First-principles data

With PET-OMat-S (machine-learned potential), we obtain for the (100) facet of tetragonal Ti2NbCN2 (No. 107) (film 6.1 angstroms in thickness) a surface formation energy of 2.6 J/m2.
With DFT (r2SCAN), we obtain for cubic Rh-Ni-Zn compound RhNiZn2 (No. 225) an a-axis lattice constant of 5.854 Å.
With DFT (r2SCAN), we obtain for Sr2Bi3 (Immm) a density of electronic states g(E) within roughly 0.2 eV on either side of the Fermi level of 0.464 states/eV per atom, an isotropic shear modulus μ (Hill approximation) of 18.02 GPa, a Hill-averaged Young's modulus of 46.61 GPa, a Poisson's ratio (Voigt–Reuss–Hill average) of 0.293, a polycrystalline longitudinal sound velocity of 2.873 km s⁻¹ and a transverse sound velocity vt of the polycrystalline aggregate of 1.555 km s⁻¹.
With hybrid DFT (HSE06), we obtain for orthorhombic indium selenide In3Se2 (No. 43) (remark: doubtful: it includes the strain energy of another functional's geometry) a formation enthalpy of -0.4 eV atom⁻¹.
With optB88-vdW, we obtain for antimony on the bismuth site in cubic Y-Bi compound Y4Bi3 (No. 220) (1 of 12 replaced) (remark: doubtful: it includes the strain energy of another functional's geometry) a ΔE_sub of -0.6 eV.
With hybrid DFT (HSE06), we obtain for the (100) facet of tetragonal indium gallium tungsten oxide InGaWO6 (No. 113) (film 4.7 angstroms in thickness) a computed minimum direct energy gap of 3.809 eV.
Calculations on indium on the palladium site in monoclinic tantalum palladium sulfide Ta2PdS6 (No. 12) (1 of 5 replaced) with r2SCAN+rVV10 yield a ΔE_sub of 0.5 eV.
Calculations on the (100) facet of orthorhombic cesium palladium telluride Cs2PdTe2 (No. 71) (film 8.1 angstroms in thickness) with DFT (r2SCAN) yield a surface formation energy of 0.5 J/m2.
With r2SCAN+D3(BJ), we obtain for a neutral tin vacancy in orthorhombic K-Cd-Sn compound K2CdSn (No. 63) (32-atom supercell, referenced to the pure elements) (remark: doubtful) a formation energy E_f of 1.8 eV.
With vdW-DF2, we obtain for the (11-20) facet of hexagonal strontium gold phosphide SrAuP (No. 187) (film 10.6 angstroms in thickness) a density of electronic states g(E) within roughly 0.2 eV on either side of the Fermi level of 0.103 states/eV per atom.
With DFT (PBEsol), we obtain for hexagonal barium palladium germanide BaPd2Ge (No. 194) a formation enthalpy of -0.7 eV atom⁻¹.
With hybrid DFT (HSE06), we obtain for a neutral carbon-on-nitrogen antisite defect (site 1 of 5) in trigonal Ti5NbCN5 (No. 156) (48-atom supercell, referenced to the pure elements) (remark: doubtful: it includes the strain energy of another functional's geometry) a formation energy E_f of 1.3 eV.
With HSE12, we obtain for the (001) facet of orthorhombic Mn-Ga compound Mn5Ga6 (No. 71) (film 17.7 angstroms in thickness) a density of electronic states g(E) within roughly 0.2 eV on either side of the Fermi level of 0.268 states/eV per atom, a spin polarization near the Fermi level of -24.09 % and a maximum atom-resolved spin moment of 4.328 Bohr magnetons.
With hybrid DFT (HSE06), we obtain for tetragonal scandium zirconium sulfide ScZrS (No. 129) a computed VBM–CBM gap of 0.0 eV.
With hybrid DFT (HSE06), we obtain for a neutral zirconium vacancy in orthorhombic scandium silver zirconium selenide ScAgZrSe4 (No. 74) (28-atom supercell, referenced to the pure elements) (remark: doubtful: it includes the strain energy of another functional's geometry) a formation energy E_f of 8.6 eV.
With hybrid DFT (HSE06), we obtain for the (100) facet of tetragonal Mo-Rh-Pt compound MoRh4Pt4 (No. 139) (film 16.3 angstroms in thickness) a density of electronic states g(E) within roughly 0.2 eV on either side of the Fermi level of 0.741 states/eV per atom.
Calculations on gallium on the silicon site (6-fold site) in trigonal scandium silicide Sc3Si5 (No. 157) (1 of 15 replaced) with DFT (r2SCAN) yield a density of electronic states g(E) within roughly 0.4 eV on either side of the Fermi level of 0.324 states/eV per atom.
Calculations on the (001) facet of orthorhombic yttrium zinc germanide YZn2Ge2 (No. 63) (film 4.0 angstroms in thickness) with HISS yield a computed VBM–CBM gap of 0.0 eV.
Calculations on a neutral Sr interstitial in SrCu2GeS4 (P3221) (24-atom cell, from the pure elements) with SevenNet-l3i5 (machine-learned potential) yield a formation energy E_f of -1.1 eV.
With DFT (PBEsol), we obtain for a neutral palladium-on-gold antisite defect (site 1 of 2) in tetragonal Mn-Pd-Au compound MnPd12Au3 (No. 123) (32 atoms/cell) (remark: doubtful) a spin polarization near the Fermi level of 3.84 % and a net magnetic moment of the simulation cell (spin only) of 9.526 Bohr magnetons.
Calculations on the (010) facet of monoclinic In-Au-Sn-Bi compound InAu2SnBi (No. 12) (film 8.9 angstroms in thickness) with DFT (LDA) yield a computed VBM–CBM gap of 0.0 eV.
Calculations on the (001) facet of orthorhombic CoPSe (No. 61) (film 5.5 angstroms in thickness) with PET-OMat-S (machine-learned potential) yield a surface formation energy of 0.4 J/m2.
With rMS-RPBEl, we obtain for the (0001) facet of hexagonal Ca-Mg compound Ca3Mg4 (No. 176) (film 13.6 angstroms in thickness) a work function Φ of 3.0 eV.
Calculations on rhombohedral molybdenum nitride Mo3N2 (No. 167) with DFT (PBEsol) yield a lowest zone-centre optic mode frequency (negative when imaginary) of 142.2 1/cm.